Within r²SCAN, Mn4Pd4BiSb3 (manganese palladium bismuth antimonide) (P-43m, #215) is found to have a bulk modulus K of 100 GPa.

CdZnLa2Cs2Se6 (Amm2, #38) was studied in r2SCAN+D4, where its calculated bandgap equals 2.61 eV.

GeGaSbSe (P3m1, #156) was studied in EV93 (remark: doubtful), where its ε∞ (isotropic average) equals 10.54 and its direction-averaged n(0) equals 3.246.

Y3ScS6 (yttrium scandium sulfide) (Cm, #8) was studied in HSE06+D3(BJ), where its E_f equals -2.37 eV/atom.

Within MACE-MPA-0 (machine-learned potential), Zn4Cu (I4/mmm) (on the lattice of Pt4Cu) (remark: without LO-TO splitting) is found to have a highest phonon wavenumber at q = 0 (without LO–TO splitting) of 146 1/cm.

Within r²SCAN, Pb4As2ClBr (P2/m) is found to have an average nearest-neighbor distance at the 6-coordinate Pb site of 3.122 Å.

CaNa2SiSTe3 (Cm) was studied in evGW@r2SCAN, where its calculated bandgap equals 2.77 eV.

Within PBEsol+DMFT, RhAg4 (I4/m) is found to have a largest screened d-shell local moment in the paramagnetic phase of 0.174 Bohr magnetons, a maximum instantaneous local moment of a d shell of 1.137 Bohr magnetons and a quasiparticle mass renormalisation of 1.257.